formula	case	method	remark	transition-state level, with the zero of energy at the separated reactants [eV]	activation barrier relative to the adsorbed state [eV]	TS energy on the inhibited surface relative to that on the uninhibited surface, each at its best site [eV]
hydroxylated m-ZrO2(-111) with 4.5 bridging OH/nm²	reaction Ru(tmm)(CO)3 → Ru(tmm)(CO)2* + CO (Ru(tmm)(CO)3 = tricarbonyl(trimethylenemethane)ruthenium) at a full inhibitor layer of acetylacetone (enol) (bound by Hacac + OH* → C5H7O2* + H2O; 3.0 per nm²), 1.33 nm² cell	rev-vdW-DF2//r2SCAN+rVV10	not checked against measurements; from a constrained structure, not a true saddle	3.72	4.14	2.79
bare ruthenium(0001)	reaction HfCp(NMe2)3 → Hf(C5H5)(NMe2)2* + NMe2* (HfCp(NMe2)3 = (cyclopentadienyl)tris(dimethylamido)hafnium) at a full inhibitor layer of hexanethiol (bound by HexSH → C6H13S* + ½ H2; 5.7 per nm²), 1.57 nm² cell	optB88-vdW//r2SCAN+rVV10	not checked against measurements; a structure isn't fully relaxed; a surface atom is drawn up, over an unknown barrier; from a constrained structure, not a true saddle; the inhibitors move aside, over an unknown barrier	6.22	6.87	7.93